Calculated properties

Formula	Symmetry	Case	Theory	Remark	Result
LaCl3(10-10)	-	reaction La(acnac)* + 2 Cl* → La vacancy + LaCl2(acnac)(g) (acnac = 4-iminopent-2-en-2-olate) at a top La atom (originally bonded to 8 Cl), 1.96 nm² cell	RPBE//r2SCAN+rVV10	not checked against measurements	desorption energy of the etch product 1.46 eV
AlHCl2* → AlCl2* + H* on Al/Cu-terminated θ-CuAl2(101)	-	-	r2SCAN+rVV10//rev-vdW-DF2	this method puts whole depositions too far uphill	reaction energy (each species adsorbed separately) -0.29 eV
SiH on Mo3Si(110) with Si termination and an O precoverage of 5.9 per nm²	-	1.35 nm² cell	rev-vdW-DF2	-	net Bader charge on the adsorbate -0.10 e; work function change on adsorption -0.03 eV; highest harmonic wavenumber of the adsorbate 2135 cm-1
Mo(110)/w-Al0.67Sc0.33N(0001)/Mo(110) capacitor in short circuit	-	8 cation planes thick, ordered alloy with zigzag chains of the rarer cation, at -2% biaxial strain, bcc Mo strained to fit the film, abrupt single-domain model, planes counted from the interface that the polarization points away from	r2SCAN+rVV10	not checked against measurements; the electrode is strained by up to 6.3%	out-of-plane polar cation-anion offset in cation plane 7 0.59 Å; out-of-plane polar cation-anion offset in cation plane 8 0.62 Å
monoclinic HfO2	P21/c	Tc on Hf's site, charge 0, spin 3/2, about C1 symmetry, nucleus: O with 1 Tc at 1.97 Å and 2 Hf at 2.08 to 2.09 Å, 1.97 Å from the atom with the most spin	DD-PBE0 on HSE06 geometries	-	isotropic ¹⁷O hyperfine coupling a -1.10 MHz; axial ¹⁷O hyperfine coupling b (A∥ = a + 2b) 2.93 MHz; quadrupole coupling eQVzz/h of ¹⁷O -3.15 MHz; net spin on the atom (in its Voronoi cell) 0.074 electrons
adsorbed Al(N(CH3)2)Cl on Ni2Al3(10-11) with Al termination	-	-	optB88-vdW//rev-vdW-DF2	the same calculation in rev-vdW-DF2 missed its lab check	formation energy (against Al(s), CH4(g), NH3(g), HCl(g) and H2(g)) -1.58 eV
m-zirconium(IV) oxide	-	aluminum on the zirconium site adjacent to chlorine on the oxygen site, charge +1, spin 1/2, on the O site with 3 Zr at a mean 2.09 Å, about C1 symmetry, nucleus: Cl with 1 Al at 2.31 Å, 2 Zr at 2.52 to 2.55 Å and 1 O at 2.63 Å, part of the defect, 2.63 Å from the atom with the most spin	HSE06 hybrid DFT	this charge is never the stable one; the isotropic part lacks core polarization; in a test radical the isotropic part was over 25% off the all-electron value	isotropic ³⁵Cl hyperfine coupling a 11.7 MHz; axial ³⁵Cl hyperfine coupling b (A∥ = a + 2b) 11.2 MHz
Ru(10-10) whose terrace holds 1.1 F atoms per nm²	-	etch step *RuF3 + *F → RuF4(g) (the Ru is an adatom, and takes F from the terrace), 0.92 nm² cell	rev-vdW-DF2//r2SCAN+rVV10	not checked against measurements; its electronic state is in doubt; r2SCAN+rVV10's magnetism here may be an artefact; the initial surface has a lower form	reaction energy (to the adsorbed products, before desorption) -0.24 eV; reaction energy (to the adsorbed product in its lowest form found) -0.39 eV
bond scission in adsorbed CH3I yielding CH3* + I* on the Ni/Si termination of NiSi(010) (Miller indices for b < a < c)	-	-	rev-vdW-DF2	-	C-I distance in the transition state (breaking bond) 2.49 Å; magnitude of the transition state's imaginary frequency (rigid slab) 248 cm-1; net Bader charge on the adsorbate in the transition state -0.06 e; zero-point correction to the forward barrier -0.06 eV
amorphous multicomponent oxide with In, Ga and Zn cations in a mole ratio of 2:1:3	-	O atom (neighbours Zn at 1.94 Å (which has 4 O), Ga at 2.01 Å (5 O), Zn at 2.12 Å (4 O), In at 2.33 Å (6 O); 3.14 Å from the defect) at an O vacancy (charge +2; the missing O was bonded to 2 Ga and 2 Zn; nearest metals Ga at 1.9 Å, Zn at 2.4 Å, Ga at 2.4 Å, Zn at 2.5 Å and Zn at 3.6 Å), 1 eV broadening, energy scale calibrated to ZnO's measured peak	r2SCAN with a full core hole	not checked against measurements; a learned potential made the glass; includes a lasting rearrangement of the glass	peak cross-section of the O K-edge absorption (1st of 3 peaks) 1.34 Mb; peak cross-section of the O K-edge absorption (2nd of 3 peaks) 0.73 Mb; peak cross-section of the O K-edge absorption (3rd of 3 peaks) 0.43 Mb
gaseous fluorotrimethylsilane (SiMe3F)	-	Si atom (bonded to F and 3 C), isolated molecule	CCSD(T) with a fixed core hole on r2SCAN+rVV10 geometries	-	core-level Si 2p3/2 binding-energy shift (relative to Si bonded to 4 H in gaseous SiH4) -0.05 eV
reaction cyclo[C(CHCH2)CHCHCHCH]* → cyclo[C(CCH2)CHCHCHCH]* + H* on Ru/Si-terminated CsCl-type RuSi(110) precovered with 14.4 Si per nm²	-	0.97 nm² cell	harmonic transition-state theory on optB88-vdW//rev-vdW-DF2	the same calculation in rev-vdW-DF2 missed its lab check on clean surfaces' barriers; the surface itself rearranges; the barrier may be too high, as the path starts above the reactants' lowest state; the layer rearranges into a higher form than its reference, and a lower one may exist	log10 of the backward rate constant in s⁻¹ (300 °C, per site at unit coverages) 0.5
wurtzite GaN	P63mc	Al on Ga's site next to interstitial H, net spin 1 μB at charge 0 and 0 μB at charge -1	r2SCAN + one-dimensional multiphonon theory with HSE06 coupling	one charge is never the lowest (negative U); the pair isn't bound at some charges; such values missed their lab check badly, and real capture can be far faster	direct multiphonon capture cross-section at 300 K (electron capture at charge 0) 5.6e-14 cm²
α-cristobalite SiO2(101) slab terminated by 4.9 single Si–OH groups per nm² of surface	-	etch step (*O)3SiCl + HCl(g) + H2O(g) → (*O)2SiCl2 + *OH + H2O(g) (HCl breaking the Si-O back bond, with H2O as the proton's relay), 1.63 nm² cell	r2SCAN+rVV10	not checked against measurements	reaction energy (from the separated reactants to the separated products) 0.91 eV; reaction energy (from the separated reactants to the separated products, at the best site found) 0.08 eV; reaction energy (from the separated reactants to the adsorbed products, before desorption) 0.47 eV
amorphous-phase In2O3	-	O atom (neighbours In at 2.06 Å (which has 5 O), In at 2.08 Å (5 O), In at 2.08 Å (5 O); 2.52 Å from the defect) at an O vacancy (charge +2; the missing O was bonded to 4 In; nearest metals In at 2.4 Å, In at 2.4 Å, In at 2.4 Å, In at 2.5 Å and In at 3.1 Å)	r2SCAN with half a core hole	such values missed their lab check; a learned potential made the glass	shift of the onset of the O K-edge absorption (relative to the same atom without the defect) -0.32 eV; shift of the centroid of the O K-edge absorption (relative to the same atom without the defect) 0.19 eV
pristine (010) facet of β-phase Ga2O3	-	C atom (in C4F5; bonded to F and 2 C, and to O of the surface) of reacted hexafluorobutadiene (split into F (on Ga) and C4F5 (on Ga and O)), coverage 0.73 per nm²	r2SCAN ΔSCF on r2SCAN+rVV10 geometries	not checked against measurements; the surface is metastable, as it has a lower form; other products may be lower	core-level C 1s binding-energy shift (relative to C bonded to 2 C and F in gaseous C4F6) 0.10 eV; initial-state part of the C 1s shift (relative to C bonded to 2 C and F in gaseous C4F6) 1.66 eV; final-state (screening) part of the C 1s shift (relative to C bonded to 2 C and F in gaseous C4F6) -1.56 eV
cubic yttrium sesquioxide	#206	copper on the yttrium site, on the Y site with 6 O neighbours at a mean 2.28 Å, net spin 1 μB at charge -1 and 0 μB at charge -2	r2SCAN meta-GGA	it has rearranged away from the named sites; the host also self-traps holes; such values missed their lab check	emission width at 0 K (hole capture at charge -2) 0.46 eV
gas-phase reaction Hf(hmds)(OMe)3 → Hf(OMe)3 + hmds	-	hmds: bis(trimethylsilyl)amido	a collision-limit estimate on ωB97M(2)//PBE0-D3(BJ)	not checked against measurements	log10 of an upper bound on the high-pressure rate constant in s⁻¹ (200 °C) -31.2; log10 of an upper bound on the high-pressure rate constant in s⁻¹ (300 °C) -22.0; log10 of an upper bound on the high-pressure rate constant in s⁻¹ (400 °C) -15.6
reconstructed F-terminated a-Al2O3 surface	-	one impact of a neutral 15 eV Ar atom, incident along the normal, aimed at a point 0.1 Å from the highest atom, which is F, on a line that passes 0.07 Å from F 1.3 Å above the top and 0.98 Å from Al at the top, slab at 0 K, depths below the host's highest atom, negative above it	r2SCAN molecular dynamics	one trajectory, not a mean; a learned potential made the glass	depth of the projectile (at 1.3 fs) -4.56 Å; depth of the projectile (at 8.9 fs) -3.91 Å; depth of the projectile (at 16.7 fs) -3.26 Å; depth of the projectile (at 24 fs) -2.76 Å; depth of the projectile (at 28 fs) -2.58 Å; depth of the projectile (at 63.1 fs) -1.95 Å
Al2 As1 Sb1	#115	phosphorus at an interstitial site, an ordered alloy	r2SCAN+rVV10 with HSE06 band edges	a lower state may be missing	zero phonon line (hole capture at charge -1) 0.78 eV; relaxation energy (hole capture at charge -1) 0.26 eV; mean phonon energy (hole capture at charge -1) 22 meV; lower bound on the Huang Rhys factor (hole capture at charge -1) 11.9; classical barrier to nonradiative capture (hole capture at charge -1) 0.26 eV; emission width at 300 K (hole capture at charge -1) 0.28 eV
zinc-blende GaP	F-43m	W on Ga's site, charge +1, spin 1, about Td symmetry, nucleus: Ga with 4 P at 2.35 to 2.40 Å, 3.89 Å from the atom with the most spin, mean of 12 alike	PBEsol on HSE06 geometries	the isotropic part lacks core polarization	isotropic ⁶⁹Ga hyperfine coupling a 66.2 MHz; axial ⁶⁹Ga hyperfine coupling b (A∥ = a + 2b) 3.82 MHz
O vacancy with added S near the amorphous Al2O3/amorphous InGaZnO4 interface	-	5.1 Å into the amorphous Al2O3 from interface 1	HSE06 hybrid DFT	one site in one model; the passivant doesn't stay bonded at the defect; the defect moves or rebonds away from this site; this method missed its lab check	isotropic S-33 hyperfine coupling of the atom with the most spin (charge state +5) 58.9 MHz
bare rutile-phase TiO2(110) slab	-	ligand transfer O* + SiF4 → O-SiF3* + F*, which hands F to a top Ti atom (originally bonded to 5 O), 1.15 nm² cell	transition-state theory on ωB97M-V//r2SCAN+rVV10	not checked against measurements; sensitive to the slab's thickness	log10 of the rate of crossing the barrier in s⁻¹ (from the gas at 1 Torr, per free site, 150 °C) 4.3; log10 of the rate of crossing the barrier in s⁻¹ (from the gas at 1 Torr, per free site, 250 °C) 3.8; log10 of the rate of crossing the barrier in s⁻¹ (from the gas at 1 Torr, per free site, 350 °C) 3.4; log10 of the rate constant of crossing the barrier in s⁻¹ (from the adsorbed state, 150 °C) 7.6; log10 of the rate constant of crossing the barrier in s⁻¹ (from the adsorbed state, 250 °C) 8.4; log10 of the rate constant of crossing the barrier in s⁻¹ (from the adsorbed state, 350 °C) 9.0
barium zirconium oxide	#221	(100) cleavage, cubic perovskite structure, cut between atomic planes 2.10 Å apart, with Zr and O outermost on one side and Ba and O on the other	PBEsol on rescaled r2SCAN geometries	not checked against measurements; may depend on the slab's thickness	relaxed work of separation (both faces together, in the 1×1 cell) 2.18 J/m²; rigid work of separation (both faces together, unrelaxed) 2.43 J/m²